MS1 gives triclinic CsYIn<sub>2</sub>Br<sub>3</sub>Cl<sub>3</sub> (P1) (remark: doubtful) a conduction-band effective mass of 1.05 mₑ. HLE16 gives Mg2CuInS4 (I-42m) a conduction-band effective mass of 0.39 mₑ. r2SCAN meta-GGA predicts that cubic BeCuP (F-43m) has a conduction-band effective mass of 0.42 mₑ. rVV10 gives ZrSn2S6 (R-3) (remark: doubtful: the gap is so narrow that the bands may be inverted) a conduction-band effective mass of 0.51 mₑ. r2SCAN meta-GGA predicts that monoclinic LiAuO<sub>2</sub> (C2/m) has a conduction-band effective mass of 0.63 mₑ. DFT-LDA predicts that rhombohedral Pb<sub>4</sub>SnSe<sub>2</sub>Te<sub>3</sub> (R3m) (remark: doubtful: the gap is so narrow that the bands may be inverted) has a conduction-band effective mass of 0.11 mₑ. HISS gives AgGaSTe (I212121) a conduction-band effective mass of 0.17 mₑ. DFT (PBEsol) gives tetragonal gallium(III) arsenate (I-4) a conduction-band effective mass of 0.52 mₑ. r2SCAN meta-GGA predicts that rhombohedral Na<sub>6</sub>B<sub>2</sub>AsP<sub>3</sub> (R3) has a conduction-band effective mass of 0.53 mₑ. DFT (PBEsol) gives monoclinic K<sub>3</sub>La<sub>3</sub>S<sub>3</sub>Te<sub>2</sub>Se (Cm) (remark: doubtful) a conduction-band effective mass of 0.65 mₑ. rVV10 predicts that orthorhombic digallium pentatelluride (Cmc2<sub>1</sub>) (remark: doubtful) has a conduction-band effective mass of 0.33 mₑ. DFT (PBEsol) gives SrZnOS (P63mc) a conduction-band effective mass of 0.24 mₑ. TASK gives tetragonal KCl<sub>2</sub>F (P4/mmm) a conduction-band effective mass of 0.67 mₑ. r2SCAN+D3(BJ) gives monoclinic CsRbHfCl<sub>2</sub>I<sub>4</sub> (Cm) (remark: doubtful) a conduction-band effective mass of 1.37 mₑ. DFT (PBEsol) gives rhombohedral ZnAlPSe (R3m) (remark: doubtful) a conduction-band effective mass of 0.14 mₑ. DFT (PBEsol) predicts that tetragonal AgAlSnS<sub>4</sub> (I-4) has a conduction-band effective mass of 0.24 mₑ.